Simulation summary

With HSE06 hybrid DFT, we obtain for Au at the Sn position in rutile stannic oxide (charge -1, spin 1, about D2h symmetry, nucleus: Sn with 6 O at 2.02 to 2.08 Å, 3.2 Å from the atom with the most spin, mean of 2 alike) (remark: the ground state is unsure; the isotropic part lacks core polarization) a smallest-magnitude ¹¹⁹Sn A-tensor principal component of 73.1 MHz, a principal ¹¹⁹Sn hyperfine coupling constant of intermediate magnitude of 84.2 MHz and a principal ¹¹⁹Sn hyperfine coupling constant of largest magnitude of 84.2 MHz.